Simulation summary

We ran r²SCAN-D4/SMD//B3LYP-D4 on the aqueous oxidation of the Cd-Se bond of Cd(OH)(H2O)2-SeH (a cluster model of CdSe) by H2O2 (3 further explicit waters, etchant at 1 mol/L, an alternative to the lowest path found, multistep oxidation) (remark: this method missed its lab check; the vibrations don't confirm a saddle; the metal has fewer neighbors than in many solids, so may react far more easily than its film; the metal may hold too few waters; ωB97M-V's barriers on metals are below measured ones) and found that its Gibbs free energy of activation ΔG‡ at 25 °C for the greatest climb from the reactants or any previously reached minimum is 58.7 kJ mol⁻¹.
We ran LC-ωPBE-D3(BJ)/SMD//B3LYP-D4 on the oxidation of the Si-H linkage of cluster SiH2(NH2)-H (H-rich nitride/polysilazane model) by H2O2 in H2O (3 further explicit waters, etchant at 1 mol/L, multistep oxidation) (remark: this method missed its lab check; probably overstates the barrier, as another protonated group would leave first) and found that its Gibbs free energy of activation ΔG‡ at 25 °C for the greatest climb from the reactants or any previously reached minimum is 115.8 kJ mol⁻¹ and its log₁₀(k_TST/s⁻¹) per bond (25 °C, [etchant] = 1 M) is -7.5.